Simulation summary

Within DFT (r2SCAN), Ti2W7 (P-3m1) (remark: metallic, and in good metals electrons carry most of the heat) is found to have an electronic thermal conductivity from the Wiedemann–Franz law at room temperature of 74 W/m-K, a Pugh's ductility index (B/G) of 2.92, a longitudinal elastic wave velocity (v$_l$) of 4.89 km/s, a sound velocity v$_T$ (shear mode) of 2.37 km/s, a Debye velocity of 2.66 km/s, a θ$_D$ of 316 K and a minimum lattice thermal conductivity κ$_{min}$ of 0.85 W/m-K.

Au$_3$GaAl$_2$ (P2$_1$/m) was studied in DFT (r2SCAN), where its aluminum 3p occupation number per atom equals 2.2 and its band center ε_3p − E$_F$ of occupied Al states equals -4.39 eV.

Within r2SCAN+rVV10, ScHfTe4 (P2/m) is found to have a volume per atom of 30.4 Å³/atom.

Within DFT (r2SCAN), distrontium germanide (Fm$\bar{3}$m) is found to have a germanium 4s occupation number per atom of 1.7, an occupied Ge 4s band center relative to the valence band maximum of -6.94 eV, a germanium 4p occupation number per atom of 4.5 and an occupied Ge 4p band center relative to the valence band maximum of -0.65 eV.